* antifluorite Mg2Sn (Fm-3m): PW91 near-Fermi-level density of states (DOS, window half-width ≈ 0.2 eV) 0.082 states/eV per atom
* InBNAs (P3m1): DFT (LDA) (remark: doubtful) near-Fermi-level density of states (DOS, window half-width ≈ 0.2 eV) 0.297 states/eV per atom, ⟨vF⟩ 8.356 10⁵ m/s